r²SCAN with HSE06 band edges run on Cd3(AsO4)2 (cadmium orthoarsenate) (No. 14), chlorine substitutional on oxygen (Cl_{O}), Wyckoff site 4e at 0.12, 0.56, 0.11, growth conditions giving the lowest defect formation energy finished: formation energy at the VBM for charge state +1 = -1.01 eV, formation energy at the VBM for charge state 0 = 2.32 eV, formation energy at the VBM for charge state -1 = 5.05 eV
r2SCAN meta-GGA run on Y5Cu3(100) slab (No. 123), Y2Cu2 termination above Y3Cu and, on the other side, Y3Cu termination above Y2Cu2 finished: average surface energy of the two slab faces = 1.34 J/m², average of the principal surface stresses (mean of both faces, tension positive) = 0.7 N/m
r2SCAN meta-GGA run on NpGa2(0001) slab (No. 191), Np termination above 2 Ga and, on the other side, 2 Ga termination above Np finished: average surface energy of the two slab faces = 1.63 J/m², average of the principal surface stresses (mean of both faces, tension positive) = -0.8 N/m
HSE06 hybrid DFT run on MgGa2F6(31-1) slab (No. 15), F termination above 2 F, from the bulk band edges finished: IP = 8.6 eV
r2SCAN meta-GGA run on Sr2Pt2In (C2/c), (11-1) surface, ending in In over Sr finished: azimuthally averaged tensile surface stress = 0.9 N/m
r2SCAN meta-GGA run on hexagonal Ni3In(0001) slab, Ni3In termination above Ni3In finished: magnetization integrated within the sphere around each topmost Ni atom = 0.54 μ_B
r²SCAN+rVV10 run on Sm(NH2SO3)3·2H2O (No. 2) (remark: 4f levels left out) finished: single-layer electron affinity = 1.11 eV, monolayer thickness t (top to bottom atomic plane) = 7.33 Å, bulk layer spacing d = 7.86 Å, shortest interlayer contact distance d_min = 1.82 Å
r²SCAN with HSE06 band edges run on BeGeP2 (I-42d), O on P's site, in the growth that favours it most finished: formation energy at the VBM for charge state +1 = 3.21 eV, formation energy at the VBM for charge state 0 = 3.53 eV, formation energy at the VBM for charge state -1 = 4.58 eV